Compound	Symmetry	Case	Method	Remark	Result
stannite copper zinc silicon sulfide	-	Mg atom occupying a Cu lattice site ($\mathrm{Mg_{Cu}}$)	r²SCAN with HSE06 band edges	further charges may be stable	transition level above valence band (+1/-1) 2.50 eV; transition level below conduction band (+1/-1) 0.05 eV
ordered CoGa$_{0.75}$Al$_{0.25}$ (110) surface	P4/mmm, No. 123	Co$_{4}$Ga$_{3}$Al termination above Co$_{4}$Ga$_{3}$Al	r2SCAN	-	work function 4.88 eV
Sr3CaBr8	R-3m	-	HSE06	-	calculated layer band gap 6.26 eV
MgGeTe$_{2}$	R-3m, No. 166	F atom occupying a Te lattice site ($\mathrm{F_{Te}}$), in the growth limit that most favours this defect	r²SCAN+rVV10 with HSE06 band edges	-	formation energy with Fermi level at valence band top (charge +1) 1.12 eV; formation energy with Fermi level at valence band top (charge 0) 1.75 eV
CsCl-type ruthenium monosilicide	-	paired Ru-on-Si and Si-on-Ru antisites, charge: 0	r2SCAN	-	energy to exchange two nearby atoms 3.76 eV
MoCa$_{3}$O$_{6}$ (11-20) surface	R-3, No. 148	CaO (out of CaO$_{2}$) termination above 2 O, Ca, 2 O, 2 Mo, 2 O, Ca, 2 O, CaO$_{2}$ and 2 Ca, from the bulk band edges	r2SCAN	-	electron affinity 2.81 eV
Al$_{2}$CS	I-42d, No. 122	S-on-C antisite ($\mathrm{S_{C}}$), in the growth limit that most favours this defect	r²SCAN with HSE06 band edges	further charges may be stable	formation energy with Fermi level in mid gap -0.28 eV
Hf$_{3}$Ba$_{2}$O$_{8}$	C2/m, No. 12	vacancy on the Hf sublattice ($\mathrm{V_{Hf}}$), 4h site at (0, 0.26, 0.5), under the most favorable growth conditions for the defect	r²SCAN with HSE06 band edges	further charges may be stable	formation energy with Fermi level at valence band top (charge -2) 9.27 eV; formation energy with Fermi level at valence band top (charge -3) 11.23 eV; formation energy with Fermi level at valence band top (charge -4) 13.63 eV
Ni$_{4}$HfP$_{2}$ (110) surface	P4$_{2}$/mnm, No. 136	Hf$_{2}$P$_{2}$ termination above 2 Ni	r2SCAN	-	work function 3.88 eV
Al4SnSe7	Pc	Si on Al's site, site 2a at 0 0.06 0	DD-RSH-CAM	-	transition level above valence band (+1/-1) 2.61 eV; transition level below conduction band (+1/-1) 1.04 eV
Nb$_{3}$Te$_{0.25}$Pt$_{0.75}$	Pm-3n, No. 223	random mixed crystal	r2SCAN	-	mixing energy 11.7 meV/atom; interaction parameter 0.250 eV per shared site; density 10.81 g/cm³; volume above Vegard's law 0.1 %
Cr2Al	I4/mmm	Al and Cr on each other's sites, charge: 0	r2SCAN	-	energy to exchange two nearby atoms 0.43 eV